Computed values

amorphous InGaZnO4, Zn atom (bonded to 4 O; to 5 O without the defect; 2.16 Å from the defect) at an O vacancy holding one H (charge +1; as H on metal; the missing O was bonded to 1 Ga and 2 Zn; nearest metals Ga at 1.7 Å, Zn at 2.2 Å, Zn at 2.3 Å, Ga at 3.2 Å and Ga at 3.4 Å)
functional: r²SCAN
remark: not checked against measurements; a learned potential made the glass; without the cell's charged background, about 0.2 eV higher per unit of positive charge; with the core hole its sign may differ
ΔEB(Zn 1s, initial state) with respect to the pristine-film Zn average: -0.10 eV
ΔEB(Zn 1s, initial state) with respect to the same site in the defect-free cell: 0.51 eV